DFT results

1. m-HfO$_2$, Se-for-O substitution (SeO), threefold O site, neutral, Se relaxed off the site: HSE06 distance from Se to O (the nearest O among the neighbors of Se and of its starting site) 2.65 Å, stretching force constant between Se and O (the nearest O among the neighbors of Se and of its starting site) 4.5 eV/Å², distance from Se to O (the 2nd nearest O among the neighbors of Se and of its starting site) 2.74 Å, stretching force constant between Se and O (the 2nd nearest O among the neighbors of Se and of its starting site) 4.1 eV/Å², distance from Se to O (the 3rd nearest O among the neighbors of Se and of its starting site) 2.88 Å, stretching force constant between Se and O (the 3rd nearest O among the neighbors of Se and of its starting site) 2.9 eV/Å²